## W/t-WSi2(112) adlayer system with atomic W on the Si termination, simulation cell of 1.24 nm² in the surface plane
RPBE//rev-vdW-DF2 results
remark: not checked against measurements; the surface itself rearranges; at best metastable in rev-vdW-DF2; lies above a mixture of thinner and denser layers in rev-vdW-DF2; may be far too high, as forms that rebuild the surface were set aside
E_f per adsorbate at 8.0 nm⁻² (average, referenced to bulk W): 0.96 eV
E_f per adsorbate at 12.9 nm⁻² (average, referenced to bulk W): 0.97 eV
E_f per adsorbate at 14.5 nm⁻² (average, referenced to bulk W): 0.95 eV

## the gas-phase protolysis MoCl5 + (CH3)3CNH2 → Mo((CH3)3CNH)Cl4 + HCl
ωB97X-D3(BJ) results
reaction entropy ΔS_r (298 K, 1 bar): -35.0 J/(mol K)
ZPE contribution to the enthalpy of reaction: -11.4 kJ mol⁻¹

## β-Si3N4(0001) with 6.0 NH2 and 6.0 NH per nm², etch step (*N)2(*NH)Si(CH3) + H2O(g) → (*N)2Si(CH3)(OH)···*NH2 (H2O adding across the Si-N back bond (to *NH)), 1.50 nm² cell
transition-state theory on rev-vdW-DF2//r²SCAN+rVV10 results
remark: r2SCAN+rVV10 missed its lab check on barriers
log10(r/s⁻¹) for barrier crossing per vacant site from the gas at 1 Torr and 25 °C: -24.9
log10(r/s⁻¹) for barrier crossing per vacant site from the gas at 1 Torr and 250 °C: -13.6
log10(r/s⁻¹) for barrier crossing per vacant site from the gas at 1 Torr and 600 °C: -7.4
log10 of the rate constant in s⁻¹ for reaction from the adsorbed state at 25 °C: -21.1
log10 of the rate constant in s⁻¹ for reaction from the adsorbed state at 250 °C: -6.9
log10 of the rate constant in s⁻¹ for reaction from the adsorbed state at 600 °C: 0.7

## InGaZnO4 (amorphous), O atom (bonded to 1 In and 2 Ga; 2.77 Å from the defect) at interstitial H (charge +1; as a hydroxyl; nearest metals Ga at 2.4 Å, In at 2.5 Å, In at 2.7 Å, In at 2.9 Å and In at 3.0 Å)
r²SCAN results
remark: such values missed their lab check; a learned potential made the glass
C_Q (e²qQ/h) of ¹⁷O: 5.35 MHz
η (EFG): 0.12